Task: estimate the r2SCAN meta-GGA result for Cs4VSe4 in P42/nmc (remark: the magnetic order is undecided).
Answer: largest local moment 1.00 μ_B, saturation magnetization 0.03 T and ferromagnetic stabilization energy relative to the lowest competing magnetic order 0.0 meV per magnetic atom

Q: What does HSE06 hybrid DFT give for CsAlBi$_{4}$ in Pnma, #62?
A: The computed minimum direct energy gap is 0.41 eV.

Task: estimate the AMSET without the carriers' screening of phonons (r2SCAN's bands fitted to HSE06's, with spin-orbit coupling) result for YBiTe3 in R-3m (temperature: 600, bands: hse06, carriers: holes, doping: 19).
Answer: AMSET-calculated hole mobility μ$_{h}$ at 600 K 3 cm² V⁻¹ s⁻¹, AMSET hole mobility along the second-best axis at 600 K 4 cm² V⁻¹ s⁻¹, Fröhlich scattering fraction for holes in the impurity-free crystal at 600 K 95 %, hole POP scattering rate at 600 K (undoped crystal) 268.4 per ps, AMSET carrier mobility at a p-type doping level of 10¹⁹ cm⁻³ and T = 600 K 3 cm² V⁻¹ s⁻¹ and hole conductivity σ$_{p}$ from AMSET (10¹⁹ holes/cm³, 600 K) 8 S/cm

Q: What does r2SCAN+rVV10 give for Hg2GeTe4 in P212121?
A: The ρ is 7.09 g/cm^3, the decomposition energy ΔE$_{d}$ (compound minus competing phases) is 31 meV/atom and the cohesion energy is 2.32 eV per atom.

Q: What does r2SCAN+rVV10 give for HfTa$_{2}$Te$_{2}$ in I4mm, #107?
A: The heat of formation is -0.46 eV per atom.

Q: What does r2SCAN meta-GGA give for a Sc$_{3}$AlH(110) slab in Pm$\bar{3}$m, #221?
A: The surface energy is 1.42 J/m^2.

Task: estimate the r2SCAN meta-GGA result for Li$_{2}$MgNbO$_{2}$F$_{3}$ in Imm2, #44.
Answer: heat of formation -3.11 eV per atom

Q: What does r2SCAN meta-GGA give for Y$_{2}$Sc$_{3}$O$_{7}$ in C2/m, #12?
A: The ρ is 4.96 g/cm^3, the decomposition energy ΔE$_{d}$ (compound minus competing phases) is 15 meV/atom, the cohesion energy is 7.09 eV per atom and the density of states at the Fermi level is 0.10 per eV per atom.

Q: What does r2SCAN+rVV10 give for an ordered K$_{0.5}$Na$_{0.5}$Cl(10$\bar{1}$4) slab in R$\bar{3}$m, #166?
A: The VBM depth below vacuum is 6.65 eV.

Q: What does r2SCAN meta-GGA give for HgGa2SiSb4 in I-42m?
A: The bulk elastic modulus is 52 GPa.

Task: estimate the r2SCAN meta-GGA result for ZnTi4B6 in #187.
Answer: ρ 4.82 g/cm^3, decomposition energy ΔE$_{d}$ (compound minus competing phases) 47 meV/atom, cohesion energy 6.13 eV per atom and density of states at the Fermi level 0.21 per eV per atom

Task: estimate the r2SCAN, from the Fermi surface result for Nb3SiO6F6 in Im-3m.
Answer: average Drude plasma frequency 2.69 eV